DFT results

Crystal  Space group  Method  Drude plasma energy ħΩ_p [eV]  rms Fermi velocity ⟨v_F²⟩^(1/2) [×10⁵ m/s]  ρ·λ [×10⁻¹⁶ Ω m²]  Minimum plasma frequency [eV]  Maximum plasma frequency [eV]  Best-axis ρλ [×10⁻¹⁶ Ω m²]
Cu₂LaNaP₂  P-3m1, No. 164  DFT (r2SCAN)  1.85  4.75  69.5  1.40  2.04  58.4
La₃RuSb  Pnma, No. 62  r2SCAN+rVV10  1.73  2.32  40.7  1.17  1.99  30.4
PuRb₂Se₄Tl  P2/m, No. 10  r2SCAN+rVV10  1.36  2.71  82.3  0.46  1.83  46.2
Eu₄PdPt₃  Pmm2, No. 25  DFT (r2SCAN)  2.22  1.93  34.6  1.92  2.62  25.1